formula  space group  case  functional  remark  result
Gd substituting for Zr at the 180° domain wall on (100) in ferroelectric orthorhombic (Pca2_1) ZrO₂  -  with the tetragonal pattern kept and the polar layers in register, charge -1, defect at (0, 0, 0) of the non-polar parent's cell, one defect per 51 Å² of wall, wall moving with oxygen staying in its cation tetrahedron  r2SCAN on r2SCAN+rVV10 geometries  not checked against measurements; the fixed cell favours places midway through a step; depends on the cell's width; no true barrier, as the top lies below an end in this method; uncorrected for its images' field, which can attract the wall  activation energy of the single wall step that crosses the defect, taken in the easier direction -0.002 eV; domain-wall step barrier through the defect, harder direction -0.001 eV
S3 Se1 Zn4  P4̄3m, No. 215  Bi on the S site, an ordered alloy, in the growth that favours it most, with chemical potentials relative to the elements of 0 eV for Bi and -1.97 eV for S  r2SCAN with HSE06 band edges  an unsure finite-size correction; not checked against measurements  formation energy E_f of the defect with charge +5 for a Fermi level at the top of the valence band 0.19 eV; formation energy E_f of the defect with charge +4 for a Fermi level at the top of the valence band 0.42 eV